r2SCAN+U predicts that InSnMoO6 (P42nm) (remark: without LO-TO splitting) has a highest-frequency Γ mode without LO–TO splitting of 789 cm^-1.
r²SCAN predicts that orthorhombic BaSc2S4 (Pnma, orthorhombic) (remark: without LO-TO splitting) has a highest-frequency Γ mode without LO–TO splitting of 369 cm^-1.